Compound & Symmetry & Case & Theory & Result \\
\hline
BaSrAu₂P₂ & No. 119 & - & optPBE-vdW & average DOS within approximately ±0.4 eV of the Fermi level 0.278 states/eV per atom \\
LaIrSbO6 & P312 & - & GGA-PBEsol & average DOS within approximately ±0.4 eV of the Fermi level 0.477 states/eV per atom; DOS spin polarization near EF -39.83 %; maximum site-projected spin moment 0.509 μB \\
LuCu2O4 & I41/a & - & GGA-PBEsol & average DOS within approximately ±0.4 eV of the Fermi level 0.396 states/eV per atom; DOS spin polarization near EF 28.89 %; maximum site-projected spin moment 0.244 μB \\
Ru3CoAgAl5 & Cm & neutral Al vacancy (next to 2 Ag, 4 Al, 1 Co and 3 Ru), 30-atom cell & HISS & average DOS within approximately ±0.4 eV of the Fermi level 0.192 states/eV per atom; DOS spin polarization near EF 4.32 %; total spin magnetic moment of the cell 9.036 μB; maximum site-projected spin moment 2.547 μB \\
TiMoSe4 & - & As substituting for Se (next to 1 Mo and 2 Ti) in a sheet, 6.25% As & HSEsol & average DOS within approximately ±0.4 eV of the Fermi level 0.204 states/eV per atom \\
Pd₅Au₂Te & No. 12 & Cu on the Pd site (next to 8 Pd and 4 Te), site fraction 1/20 & SOGGA & average DOS within approximately ±0.4 eV of the Fermi level 0.582 states/eV per atom \\
SrPd4Si & Pmma & - & r²SCAN+SOC & average DOS within approximately ±0.4 eV of the Fermi level 0.325 states/eV per atom \\
Ti2InN & P63/mmc & Sc substituting for In, 1 in 8 & GGA-PBEsol & average DOS within approximately ±0.4 eV of the Fermi level 0.587 states/eV per atom \\
BaPdCu₅P₂ & No. 123 & As on the P site, site fraction 1/8 & r²SCAN & average DOS within approximately ±0.4 eV of the Fermi level 0.328 states/eV per atom \\
Pd₃Se & No. 1 & - & GGA-PBEsol & average DOS within approximately ±0.4 eV of the Fermi level 0.480 states/eV per atom \\
Ti₃AgCu₄ & No. 25 & Ni on the Ag site, site fraction 1/4 & HSE & average DOS within approximately ±0.4 eV of the Fermi level 0.563 states/eV per atom \\
TiMoSe3Te & P3m1 & neutral Te-on-Ti antisite, 24-atom cell & SOGGA11 & average DOS within approximately ±0.4 eV of the Fermi level 0.326 states/eV per atom \\
TiRh₄Zn₂Ga & No. 123 & neutral Zn on the Ga site, periodic cell with 32 atoms & GGA-PBEsol & average DOS within approximately ±0.4 eV of the Fermi level 0.279 states/eV per atom \\
Ti₂RuAu & No. 123 & Hf on the Ti site, site fraction 1/16 & rev-vdW-DF2 & average DOS within approximately ±0.4 eV of the Fermi level 0.915 states/eV per atom \\
ordered WSi₁.₅Ge₀.₅ & No. 38 & - & GGA-PBEsol & average DOS within approximately ±0.4 eV of the Fermi level 0.365 states/eV per atom \\
awaruite (Ni₃Fe) & - & Hf on the Ni site, site fraction 1/24 & MS1 & average DOS within approximately ±0.4 eV of the Fermi level 0.648 states/eV per atom; DOS spin polarization near EF -58.55 %; maximum site-projected spin moment 3.083 μB \\